Rh2CaP2(101) surface (I4/mmm, tetragonal), outermost layer P, subsurface Rh; DFT (r2SCAN); work function: 4.64 eV